Simulation summary

- CuHfO3 in Pc: r2SCAN meta-GGA largest site-resolved magnetic moment 0.57 μ_B, saturation magnetisation μ_0M_s 0.00 T, min(E_non-FM) − EFM -69 meV per magnetic atom